Calculated properties

Task: estimate the DFT (PBEsol) result for cubic ZnSn$_2$ in Fm$\bar{3}$m (remark: doubtful).
Answer: density of states within about 0.4 eV of the Fermi level 0.326 states/eV per atom

Task: estimate the DFT (r2SCAN) result for the neutral Sc vacancy in tetragonal Mg$_2$Sc$_2$Au$_2$AgZn in P$\bar{4}$m2 (32-atom cell).
Answer: mean outward shift of the defect site's first shell of neighbours -0.436 Å and largest shift of a host atom 1.056 Å

Task: estimate the rev-vdW-DF2 result for orthorhombic AgCuIn$_2$Bi$_2$ in F222.
Answer: density of states within about 0.4 eV of the Fermi level 0.376 states/eV per atom

Task: estimate the DFT (r2SCAN) result for a substitutional Au impurity at the Ag site in hexagonal LuAgSn in P$\bar{6}$2m (11.1% Au).
Answer: lattice constant a 7.281 Å, lattice constant c 4.405 Å, mean distance from the doped site to its 12 nearest neighbours 3.165 Å and change in volume per atom -0.126 %

Q: What does r²SCAN+rVV10 give for Rh substituting for Fe (site 1 of 2) in 6H-BaFeO3 in P63/mmc (1 in 6) (remark: doubtful: it includes the strain energy of another functional's geometry)?
A: The substitution energy is 2.36 eV.

Q: What does GFN1-xTB (tight binding) give for tetragonal ZrS in P4/nmm?
A: The density of states within about 0.4 eV of the Fermi level is 3.398 states/eV per atom.

Q: What does DFT (r2SCAN) give for the neutral Se vacancy (next to 2 Cd and 2 Zn) in orthorhombic ordered Cd$_{0.75}$Zn$_{0.25}$S$_{0.25}$Se$_{0.75}$ in Amm2 (32-atom cell, from the pure elements)?
A: The defect formation energy is 3.37 eV.

Q: What does rSCAN give for a substitutional Bi impurity at the Pd site in L12 Pd$_3$Sn in Pm$\bar{3}$m (1 in 24)?
A: The computed gap between filled and empty levels is 0.000 eV.

Task: estimate the hybrid DFT (HSE06) result for the (110) surface of Ti4Ta2C5 in C2/m (13.3 Å film).
Answer: computed band gap 0.00 eV

Task: estimate the hybrid DFT (HSE06) result for orthorhombic Sr$_3$RuO$_5$ in Immm.
Answer: net moment 0.04 μB per atom

Q: What does DFT (r2SCAN) give for a (10$\bar{1}$0) thin film of Ti$_2$ZnN (about 13 Å thick, with Hf for the outermost Ti)?
A: The density of states within about 0.2 eV of the Fermi level is 0.536 states/eV per atom.

Q: What does HSEsol give for rhombohedral SrSnS$_3$ in R$\bar{3}$?
A: The computed band gap is 2.41 eV.

Q: What does B3PW91 give for As substituting for S (next to 4 Bi) in SrBi2S4 in Cmcm (12.5% As)?
A: The computed widest gap near the Fermi level is 0.936 eV, the computed gap between filled and empty levels is 0.936 eV, the net spin moment of the cell is 1 μB and the largest spin moment on one atom is 0.386 μB.

Task: estimate the GAM result for a substitutional P impurity at the S site (site 2 of 5) in monoclinic ordered Mg$_{0.2}$Cd$_{0.8}$S in Cm (1 in 15) (remark: doubtful).
Answer: net spin moment of the cell 1 μB

Q: What does PET-OMat-S (machine-learned potential) give for HfMoSn2Se8 in C2/m (remark: doubtful: it includes the strain energy of another functional's geometry)?
A: The energy of formation is -0.54 eV per atom.

Task: estimate the r²SCAN+SOC result for cubic Lu$_4$C$_3$ in I$\bar{4}$3d.
Answer: hole mass (harmonic mean over directions) 0.196 m_e

Task: estimate the PBEsol+DMFT result for triclinic MnGa$_2$S$_3$Te in P1.
Answer: largest lasting moment of a d shell in the paramagnet 4.775 μB and largest instantaneous moment of a d shell 4.800 μB

Task: estimate the DFT (PBEsol) result for rhombohedral TaCo$_2$Ni in R$\bar{3}$m.
Answer: lowest optical phonon at the zone centre (negative if imaginary) 104.0 cm⁻¹

Q: What does DFT (LDA) give for a two-dimensional crystal of trigonal Ca$_2$CdI$_6$ in P$\bar{3}$1m (1 layer)?
A: The hole mass (harmonic mean over directions) is 0.759 m_e.

Q: What does DFT (PBEsol) give for a substitutional Au impurity at the Ni site in tetragonal NiCo$_2$O$_4$ in I4$_1$/amd (1 in 4)?
A: The lattice constant a is 5.688 Å, the lattice constant c is 8.091 Å, the mean distance from the doped site to its 4 nearest neighbours is 2.087 Å and the change in volume per atom is 3.434 %.

Q: What does PBEsol+DMFT give for orthorhombic CoTeO$_3$(001) surface in Pnma (7.9 Å film) (remark: not the ground state)?
A: The largest lasting moment of a d shell in the paramagnet is 2.884 μB and the largest instantaneous moment of a d shell is 2.908 μB.

Task: estimate the MS1 result for monoclinic AgBi$_2$Se$_3$Cl(010) surface in P2$_1$/m (6.1 Å film) (remark: doubtful: it includes the strain energy of another functional's geometry).
Answer: surface energy 0.35 J/m²

Task: estimate the hybrid DFT (HSE06) result for Ca4CuSe5 in Immm.
Answer: computed band gap 0.00 eV

Q: What does HSE03 give for the (110) surface of Mg3IrAu2 in P4/mmm (4.4 Å film) (remark: doubtful: it includes the strain energy of another functional's geometry)?
A: The surface energy is 1.16 J/m².